DFT results

CsFr3H4O4 (space group P1) was studied in HSE12s (remark: doubtful: it includes the strain energy of another functional's geometry), where its E_mix (ref. FrHO and CsHO, both Cmc21) equals 0.780 meV atom⁻¹.